Crystal, Space group, Theory, Remark, Magnetic moment per atom [Bohr magnetons per atom]
Ni₅RhIn₃Ge₃, "Pmm2, no. 25", r²SCAN, the magnetic order is undecided, 0.1